With LDA, we obtain for NaCl-type AlN with 25% Ca and 25% Ge substitution on the cation sublattice (0 GPa, Al24Ca12Ge12N48 quasirandom supercell, single configuration) (remark: not checked against measurements) a lattice parameter a of 4.310 Å. Calculations on zinc blende AlN co-doped with 25% Be and 25% Zr on the cation sites (0 GPa, Al24Be12Zr12N48 quasirandom supercell, single configuration) with PBEsol (remark: not checked against measurements) yield a lattice parameter a of 4.434 Å. With LDA, we obtain for layered hexagonal (held flat) AlN with In on 8.33% of the cation sites and La on 8.33% of the cation sites (stress-free, one quasi-random Al40In4La4N48 cell) (remark: not checked against measurements) a lattice parameter a of 3.382 Å and a cell parameter c of 4.365 Å. Calculations on layered hexagonal (held flat) BeO with Mg on 50% of the cation sites (stress-free, one quasi-random Be24Mg24O48 cell) with r²SCAN+rVV10 (remark: not checked against measurements) yield a lattice parameter a of 3.097 Å and a cell parameter c of 4.416 Å. With LDA, we obtain for polar o-HfO2 (Pca21) with 12.5% La on the cation sublattice, 3.12% compensating vacancies on the O sublattice and sequential dopant filling of neighboring cation planes normal to the a axis (Hf28La4O62 periodic cell, no epitaxial constraint, relaxed lattice) (remark: not checked against measurements) a lattice parameter a of 5.227 Å, a cell parameter b of 5.066 Å and a cell parameter c of 5.066 Å. With PBEsol, we obtain for the 8-formula-unit SrTiO3 perovskite supercell with 2 Pb substituted for Sr (one quasi-random atomic arrangement, vanishing stress tensor, symmetry Pm, pseudo-cubic axes a, b, c from shortest to longest) (remark: not checked against measurements; its symmetry isn't settled) a lattice parameter a of 3.882 Å, a unit-cell edge length b of 3.911 Å, a unit-cell edge length c of 3.922 Å, a V/f.u. of 59.56 Å^3, an average M–X–M angle between connected octahedra of 170.0 ° and a largest deviation of α, β or γ from 90° of 0.1 °. With r2SCAN, we obtain for zinc blende AlN with Be on 4.17% of the cation sites and Zr on 4.17% of the cation sites (stress-free, one quasi-random Al44Be2Zr2N48 cell) (remark: not checked against measurements) a lattice parameter a of 4.384 Å. With r²SCAN+rVV10, we obtain for rock salt GaN with Be on 25% of the cation sites and Si on 25% of the cation sites (stress-free, one quasi-random Ga24Be12Si12N48 cell) (remark: not checked against measurements) a lattice parameter a of 4.113 Å. Calculations on Cr-doped rocksalt GaN with 16.7% of the cation sites substituted (0 GPa, Ga40Cr8N48 quasirandom supercell, single configuration) with PBEsol (remark: not checked against measurements; an electronic state is unsure) yield a lattice parameter a of 4.210 Å. Calculations on GaN with dual cation substitution by Zn (16.7%) and Ti (16.7%) in the layered-hexagonal (h-BN-type) phase, layers held planar (epitaxially strained to the (0001) plane of the wurtzite phase at -2% biaxial strain, single Ga32Zn8Ti8N48 SQS) with r2SCAN (remark: not checked against measurements) yield a lattice parameter a of 3.152 Å and a cell parameter c of 5.275 Å. With r²SCAN+rVV10, we obtain for zinc blende Al0.75Sc0.25N co-doped with 4.17% Mg and 4.17% Hf on the cation sites (0 GPa, Al32Sc12Hf2Mg2N48 quasirandom supercell, single configuration) (remark: not checked against measurements) a lattice parameter a of 4.527 Å. Calculations on zinc blende AlN co-doped with 16.7% In and 16.7% Gd on the cation sites (0 GPa, Al32In8Gd8N48 quasirandom supercell, single configuration) with LDA (remark: not checked against measurements) yield a lattice parameter a of 4.583 Å. Calculations on rutile-type TiO2 with 2 substitutional Y on the Ti sublattice and 1 vacancy on the O sublattice per 8-formula-unit cell (lowest arrangement found, (110) film clamped to the lattice of SnO2, space group Imm2, the ideal rutile cell's axes a ≤ b) with r²SCAN+rVV10 (remark: not checked against measurements; for one orientation of the dopants; the film keeps a shear from its dopants' order) yield a lattice parameter a of 4.723 Å, a unit-cell edge length b of 4.723 Å and a unit-cell edge length c of 3.207 Å. With r2SCAN, we obtain for rock salt Al0.67Sc0.33N with Zn on 4.17% of the cation sites and Hf on 4.17% of the cation sites (stress-free, one quasi-random Al28Sc16Hf2Zn2N48 cell) (remark: not checked against measurements) a lattice parameter a of 4.255 Å. With PBEsol, we obtain for layered hexagonal (held flat) GaN with Zn on 4.17% of the cation sites and Sn on 4.17% of the cation sites (stress-free, one quasi-random Ga44Zn2Sn2N48 cell) (remark: not checked against measurements) a lattice parameter a of 3.322 Å and a cell parameter c of 4.752 Å. With LDA, we obtain for a perovskite (SrTiO3)_8 cell with Bi occupying 1 and Na occupying 1 of the Sr positions (lowest-energy supercell configuration found, free of stress, orthorhombic Pmm2, pseudocubic cell edges a ≤ b ≤ c) (remark: not checked against measurements; functionals give different space groups) a lattice parameter a of 3.817 Å, a unit-cell edge length b of 3.843 Å, a unit-cell edge length c of 3.888 Å, a V/f.u. of 57.02 Å^3 and an average M–X–M angle between connected octahedra of 165.8 °. Calculations on (B_Mg)_1(N_O)_1 in rock-salt MgO, 16-f.u. cell (lowest-energy config. found, stress = 0, SG Cm, pseudocubic a ≤ b ≤ c) with PBEsol (remark: not checked against measurements) yield a lattice parameter a of 4.213 Å, a unit-cell edge length b of 4.230 Å, a unit-cell edge length c of 4.230 Å, a V/f.u. of 18.84 Å^3 and a largest deviation of α, β or γ from 90° of 0.6 °. Calculations on polar orthorhombic ZrO2 (space group Pca2_1) with 12.5% of the cations replaced by Sc and 6.25% by W (0 GPa, Zr26Sc4W2O64 quasirandom supercell, single configuration) with r²SCAN+rVV10 (remark: not checked against measurements) yield a lattice parameter a of 5.265 Å, a cell parameter b of 5.040 Å and a cell parameter c of 5.068 Å. With PBEsol, we obtain for polar orthorhombic (Pca21) Hf0.5Zr0.5O2 with Y on 9.38% of the cation sites and V on 9.38% of the cation sites (stress-free, one quasi-random Hf13Zr13Y3V3O64 cell) (remark: not checked against measurements; the polar phase is strongly distorted) a lattice parameter a of 5.313 Å, a cell parameter b of 5.034 Å and a cell parameter c of 5.080 Å. Calculations on anatase TiO2 with 2 Mg for Ti and 4 Sb for Ti in 12 formula units (lowest arrangement found, stress-free, space group P-1, the ideal anatase cell's axes a ≤ b) with r²SCAN+rVV10 (remark: not checked against measurements) yield a lattice parameter a of 3.843 Å, a unit-cell edge length b of 3.857 Å, a unit-cell edge length c of 9.694 Å, a V/f.u. of 35.92 Å^3 and a largest deviation of α, β or γ from 90° of 0.2 °. With r2SCAN, we obtain for GaN with dual cation substitution by Sr (4.17%) and Ge (4.17%) in the layered-hexagonal (h-BN-type) phase, layers held planar (0 GPa, Ga44Sr2Ge2N48 quasirandom supercell, single configuration) (remark: not checked against measurements) a lattice parameter a of 3.341 Å and a cell parameter c of 4.757 Å. Calculations on polar orthorhombic Hf0.5Zr0.5O2 (space group Pca2_1) with 3.12% of the cations replaced by Zn and 3.12% by W (0 GPa, Hf15Zr15ZnWO64 quasirandom supercell, single configuration) with PBEsol (remark: not checked against measurements) yield a lattice parameter a of 5.239 Å, a cell parameter b of 5.026 Å and a cell parameter c of 5.053 Å. Calculations on NaCl-type ZnO with 4.17% Na and 4.17% B substitution on the cation sublattice (0 GPa, Zn44Na2B2O48 quasirandom supercell, single configuration) with r²SCAN+rVV10 (remark: not checked against measurements) yield a lattice parameter a of 4.269 Å. With PBEsol, we obtain for cubic BAs (boron arsenide) in F-43m (at a constant hydrostatic pressure of 8 GPa) a lattice parameter a of 4.686 Å. In the lab, BAs (cubic, F-43m) at ambient pressure shows a = 4.778 Å. With PBEsol, we obtain for layered hexagonal (held flat) ZnO with Ca on 8.33% of the cation sites (clamped to the wurtzite phase's (0001) plane at -2% biaxial strain, one quasi-random Zn44Ca4O48 cell) (remark: not checked against measurements) a lattice parameter a of 3.207 Å and a cell parameter c of 5.444 Å. With PBEsol, we obtain for GaN (wurtzite), Ca content 16.7% and Zr content 16.7% of cation sites ((0001) film, ε_xx = ε_yy = 0%, single SQS cell (Ga32Ca8Zr8N48)) (remark: not checked against measurements) a lattice parameter a of 3.356 Å and a cell parameter c of 5.292 Å. Calculations on zinc blende GaN co-doped with 12.5% Be and 12.5% Hf on the cation sites (0 GPa, Ga36Be6Hf6N48 quasirandom supercell, single configuration) with PBEsol (remark: not checked against measurements) yield a lattice parameter a of 4.491 Å. With PBEsol, we obtain for polar orthorhombic HfO2 (space group Pca2_1) with 3.12% of the cations replaced by Ca and 6.25% by Ta (0 GPa, Hf29Ta2CaO64 quasirandom supercell, single configuration) (remark: not checked against measurements) a lattice parameter a of 5.230 Å, a cell parameter b of 5.016 Å and a cell parameter c of 5.044 Å. Calculations on wurtzite-type ZnS with magnesium substituted on 50% of the cation sites (0 GPa, Zn24Mg24S48 quasirandom supercell, single configuration) with HSE06 (remark: not checked against measurements) yield a lattice parameter a of 3.930 Å and a cell parameter c of 6.373 Å. Calculations on GaN (wurtzite), Ca content 8.33% and Nb content 4.17% of cation sites (0 GPa, Ga42Ca4Nb2N48 quasirandom supercell, single configuration) with r2SCAN (remark: not checked against measurements) yield a lattice parameter a of 3.247 Å and a cell parameter c of 5.233 Å. With r²SCAN+rVV10, we obtain for a (001) superlattice composed of the perovskites BaTiO3 and BaZrO3 (2 and 2 cation planes in turn, stress-free, space group Pnc2, pseudocubic axes a ≤ b) (remark: not checked against measurements) a lattice parameter a of 4.152 Å, a unit-cell edge length b of 4.152 Å, a unit-cell edge length c of 4.048 Å, a V/f.u. of 69.76 Å^3, an average M–X–M angle between connected octahedra of 173.2 ° and a largest deviation of α, β or γ from 90° of 0.3 °. With r²SCAN+rVV10, we obtain for zinc blende GaN with Sr on 4.17% of the cation sites and Si on 4.17% of the cation sites (stress-free, one quasi-random Ga44Sr2Si2N48 cell) (remark: not checked against measurements) a lattice parameter a of 4.517 Å.